Crystal, Space group, System, Method, Result
AgInSnS4, Imma, -, r2SCAN, highest principal lattice thermal conductivity (LTC) at 300 K from an r2SCAN phonon BTE calculation 2.47 W/mK
ZrSnO4, P2/c, temperature: 300, r2SCAN, "highest principal lattice thermal conductivity (LTC) at 300 K from an r2SCAN phonon BTE calculation 14.52 W/mK; isotope-pure κ_ph at T = 300 K, averaged over directions (BTE, r2SCAN) 12.91 W/mK; four-phonon contribution to the total scattering rate of heat-carrying phonons at 300 K (BTE, r2SCAN) 2.6 %; phonon MFP at 50% of cumulative κ_L at 300 K from the Boltzmann transport equation with r2SCAN 49.9 nm; lattice thermal conductivity along the a axis at 300 K from the Boltzmann transport equation with r2SCAN 13.95 W/mK; lattice thermal conductivity along the b axis at 300 K (BTE, r2SCAN) 10.44 W/mK"
CuCdAlTe3, Cm, -, r2SCAN, highest principal lattice thermal conductivity (LTC) at 300 K from an r2SCAN phonon BTE calculation 6.17 W/mK
ZnP, Pbca, -, r2SCAN, highest principal lattice thermal conductivity (LTC) at 300 K from an r2SCAN phonon BTE calculation 5.84 W/mK
Zn4Ge2O7(O3), Imm2, -, r2SCAN, highest principal lattice thermal conductivity (LTC) at 300 K from an r2SCAN phonon BTE calculation 5.98 W/mK
Mg2OSe, Pmmn, -, r2SCAN, highest principal lattice thermal conductivity (LTC) at 300 K from an r2SCAN phonon BTE calculation 11.10 W/mK; lattice thermal conductivity enhancement on isotopic purification at 300 K (r2SCAN) 3.03 %
Al2SiO5, I41/amd, -, r2SCAN, highest principal lattice thermal conductivity (LTC) at 300 K from an r2SCAN phonon BTE calculation 23.87 W/mK
HgCd2S3, Cc, -, r2SCAN, highest principal lattice thermal conductivity (LTC) at 300 K from an r2SCAN phonon BTE calculation 1.31 W/mK